Simulation summary

transition-state theory on r2SCAN+rVV10 run on clean TiN (100) facet, reaction HfCl4 → HfCl4* (between the inhibitors) at a full inhibitor layer of ethanol (bound by EtOH → C2H5O* + ½ H2; 6.7 per nm²), less one molecule per cell,, 1.78 nm² surface unit cell, gas-phase pressure of 10 Pa (remark: not checked against measurements; from a constrained structure, not a true saddle; the top may be a constrained point on the way into the layer; with estimated vibrations) finished: log10 of the prefactor of the reaction from the adsorbed state in s⁻¹ (250 °C) = 12.1, log10 of the rate constant of the reaction from the adsorbed state in s⁻¹ (250 °C) = 10.2
r2SCAN-D4//ωB97X-D3(BJ) run on gaseous C2F4, name: tetrafluoroethylene finished: adiabatic ionization energy = 9.55 eV
PBEsol run on wurtzite-type AlN with gadolinium substituted on 33.3% of the cation sites, (0001) film, biaxial strain ε = -1%, one quasi-random cation arrangement in an Al₃₂Gd₁₆N₄₈ cell (remark: not checked against measurements) finished: longitudinal sound speed along c at open circuit = 6.78 km/s
PBEsol run on single Rh adatom on α-cristobalite SiO2(101) with 4.9 Si-H per nm², including reactive configurations with the surface (remark: the same calculation in r2SCAN+rVV10 missed its lab check; it reacts with the surface, and a lower structure may well be missing) finished: binding energy against the free atom (positive if bound) = 3.32 eV
r²SCAN run on wurtzite ZnO (space group #186), Cd dopant on a Zn site (CdZn), charge state 0 finished: Bader charge of O (mean over 4 atoms 2.2 Å from the defect's centre) = -1.25 e, Bader charge of O (one atom 3.2 Å from the defect's centre) = -1.27 e, Bader charge of Zn (mean over 10 atoms 3.3 Å from the defect's centre) = 1.27 e, Bader charge of O (mean over 2 atoms 3.8 Å from the defect's centre) = -1.27 e, Bader charge of Zn (one atom 5.2 Å from the defect's centre) = 1.27 e
B3LYP-D4/C-PCM with no outer waters run on aqueous [AsO3(HO2)]²⁻, tetrahedral, singlet, ligand bound by 1 O, protonated at O; ligand, in any protonation state: peroxide finished: O-H bond length of the most positive H = 0.998 Å, zero-point energy = 65.9 kJ/mol, coordination number of As = 4
CCSD(T)//ωB97X-D3(BJ) run on gas-phase dissociative electron attachment e⁻ + ReO(NMe2) → ReO + NMe2⁻ (remark: not checked against measurements; some of this molecule's thresholds have a large triples correction; a ground state's spin is unsure; lacks the spin-orbit correction) finished: thermochemical threshold energy at 0 K = 3.38 eV
CCSD(T)//ωB97X-D3(BJ) run on reaction TiH₂(g) + e⁻ → TiH(g) + H⁻(g) (remark: not checked against measurements) finished: thermochemical threshold energy at 0 K = 2.07 eV
transition-state theory on r2SCAN+rVV10 run on amorphous Si3N4 with 4.3 NH2 and 4.3 NH per nm², reaction RuO4 → RuO4* (in which the surface's Si-N bond parts) at a full inhibitor layer of methanesulfonic acid (bound by MeSO3H + NH2* → CH3SO3* + NH3; 3.4 per nm²), 1.16 nm² cell, gas at 10 Pa (remark: not checked against measurements; a structure isn't fully relaxed; from a constrained structure, not a true saddle; its edge-sharing tetrahedra may be unusually reactive; its electronic state is in doubt; one patch of a glass that a learned potential made; other bonds change too; the slab has a lower form; with estimated vibrations) finished: log10 of the prefactor of the reaction from the adsorbed state in s⁻¹ (250 °C) = 12.3, log10 of the rate constant of the reaction from the adsorbed state in s⁻¹ (250 °C) = -41.4
scalar-relativistic PBE0 run on isolated system of one neutral ruthenium atom and one neutral xenon atom, most stable electronic state found, E = 0 for the dissociated atoms (remark: not checked against measurements) finished: interaction energy (1.4 Å apart) = 50.87 eV, interaction energy (1.5 Å apart) = 33.60 eV, interaction energy (1.6 Å apart) = 22.31 eV, interaction energy (1.8 Å apart) = 9.566 eV, interaction energy (2 Å apart) = 3.952 eV, interaction energy (2.2 Å apart) = 1.645 eV
RPBE//r2SCAN+rVV10 run on Si(001)-(2×1)-H surface with SB steps (rebonded), reaction SnCl4(g) + H* → SnCl3* + HCl(g) (exchange with a surface group; the two bonds swap partners) at a surface Si atom that is rebonded to a step, 4.73 nm² supercell (remark: not checked against measurements) finished: adsorption energy before reaction (negative if bound) = 0.31 eV, reaction energy (from the separated reactants to the separated products) = 0.16 eV
PBE0-D3(BJ) on r2SCAN+rVV10 geometries run on a-Si:H (10% H, H₁₂Si₁₀₈ cell), one CO2 molecule, energetically preferred site in one glass model, centered 2.53 Å from the nearest atom of the unperturbed network, closest approach O–H at 2.52 Å (remark: not checked against measurements; a learned potential made the glass; for the intact gas, which may also react with the glass) finished: solution energy (from the free gas, negative if bound) = -0.30 eV
PBEsol ΔSCF on r2SCAN+rVV10 geometries run on bare Ru(0001), C atom (in C2H6Al; bonded to 3 H and Al) of the adsorbed product of the step AlMe3 → AlMe2* + Me*, coverage 0.99 per nm² (remark: its lab check passed, but had no case like this; the product may have lower forms) finished: core-level C 1s binding energy (from the Fermi level, calibrated to one measured line) = 283.47 eV
ωB97M-V//r2SCAN+rVV10 run on bare amorphous Al2O3, reaction Al* + H(Me2amd)(g) → Al(Me2amd)* + H* (on O) (Me2amd = N,N'-dimethylacetamidinate) at a top Al atom (originally bonded to 3 O), 1.11 nm² cell (remark: not checked against measurements; one patch of a glass that a learned potential made) finished: reaction energy of the ligand's uptake = -2.83 eV
RPBE//rev-vdW-DF2 run on SiBr₃I(ads) → SiBr₃(ads) + I(ads) on Si-terminated TaSi₂(10-12) (remark: not checked against measurements; the surface itself rearranges) finished: reaction energy (each species adsorbed separately) = -0.96 eV
scalar-relativistic Hartree-Fock run on an isolated pair of neutral Zn and Ir atoms, lowest electronic state found, relative to the separate atoms (remark: not checked against measurements) finished: interaction energy (0.35 Å apart) = 8044.7 eV, interaction energy (0.4 Å apart) = 5458.6 eV, interaction energy (0.45 Å apart) = 3837.8 eV, interaction energy (0.5 Å apart) = 2761.1 eV, interaction energy (0.6 Å apart) = 1453.2 eV, interaction energy (0.7 Å apart) = 790.9 eV
ωB97M-V//ωB97X-D3(BJ) run on reaction ZnFI(g) + e⁻ → ZnI(g) + F⁻(g) (remark: not checked against measurements) finished: thermochemical threshold energy at 0 K = 1.76 eV
DD-RSH-CAM run on t-ZrO₂, interstitial Mg (Mgᵢ) (remark: a lower state may be missing; a further charge may be stable; this method missed its lab check) finished: highest stable charge = 2 e, lowest stable charge = 0.00 e
ωB97M-V//r2SCAN+rVV10 run on α-AlF₃(01-12) at its fivefold-coordinated site, reaction Al* + 3 F* + 2 HCOOH(g) → Al vacancy + AlF(HCOO)2(g) + 2 HF(g) at a top Al atom (originally bonded to 5 F), 1.92 nm² supercell (remark: r2SCAN+rVV10 missed its lab check on which materials etch) finished: overall reaction energy per atom removed = 5.25 eV
ωB97X-D3(BJ) run on gaseous SiF2(NiPr2)⁻, singlet, anion of: (diisopropylamido)difluorosilicon finished: Hirshfeld charge on the Si atom = -0.01 e, Hirshfeld charge on each F atom = -0.30 e, Hirshfeld charge on the diisopropylamido ligand = -0.40 e
ωB97X-D3(BJ) run on gaseous TaHF4 finished: dipole moment = 0.06 D
PBEsol run on Si-site As at the symmetric tilt grain boundary with (114) boundary plane and [1-10] tilt axis in C11b MoSi₂, area per solute atom of 0.81 nm² (remark: not checked against measurements) finished: segregation energy from a substitutional site in bulk MoSi2 (negative if bound) (most stable site) = -0.52 eV
optB88-vdW//rev-vdW-DF2 run on loss of Br from Al(N(CH₃)₂)3Br* to form Al(N(CH₃)₂)3* + Br* on the Al-terminated (110) facet of γ-phase TiAl (remark: the same calculation in rev-vdW-DF2 missed its lab check) finished: activation barrier from the adsorbed reactant = 0.92 eV
r²SCAN run on Al atom dissolved interstitially in amorphous Ni₅₀Zr₅₀, initial guess: largest voids, structure relaxed, mean across sites (remark: not checked against measurements; a learned potential made the glass) finished: solution energy (against bulk Al) = -0.66 eV, solution energy at the easiest hop's saddle (against bulk Al) = 0.36 eV